Computed values

AcCuO3 (Pm-3m) by r2SCAN linear response → width of the magnon spectrum calculated by linear response 457 meV, Weiss temperature from linear-response exchange parameters -732 K, spin-wave velocity (linear response) 167.8 km s⁻¹, T_N^MFA (linear response) 739 K
Fe1 Ni4 O5 (C2/m) by r2SCAN linear response → width of the magnon spectrum calculated by linear response 174 meV, Weiss temperature from linear-response exchange parameters -333 K, spin-wave velocity (linear response) 38.8 km s⁻¹, T_N^MFA (linear response) 565 K
F6 Ni1 Pd1 Rb2 (P6₃/mmc) by r2SCAN linear response → width of the magnon spectrum calculated by linear response 303 meV, Weiss temperature from linear-response exchange parameters -583 K, spin-wave velocity (linear response) 49.4 km s⁻¹, T_N^MFA (linear response) 793 K
Co1 F6 Fe1 (P2/m) by r2SCAN linear response → width of the magnon spectrum calculated by linear response 113 meV, Weiss temperature from linear-response exchange parameters -671 K, spin-wave velocity (linear response) 33.3 km s⁻¹
F6 Fe1 K1 Pd1 (Pnma) by r2SCAN linear response → width of the magnon spectrum calculated by linear response 326 meV, Weiss temperature from linear-response exchange parameters -440 K, spin-wave velocity (linear response) 33.9 km s⁻¹
Cl3 I1 Mg1 V1 (P2/m) by r2SCAN linear response → width of the magnon spectrum calculated by linear response 109 meV, Weiss temperature from linear-response exchange parameters -382 K, spin-wave velocity (linear response) 40.4 km s⁻¹
Ba1 Fe2 S4 (I422) by r2SCAN linear response → width of the magnon spectrum calculated by linear response 225 meV, Weiss temperature from linear-response exchange parameters -2042 K, spin-wave velocity (linear response) 100.9 km s⁻¹
Cu1 O4 Y2 (I4/mmm) by r2SCAN linear response → width of the magnon spectrum calculated by linear response 581 meV, Weiss temperature from linear-response exchange parameters -210 K, spin-wave velocity (linear response) 186.1 km s⁻¹, T_N^MFA (linear response) 515 K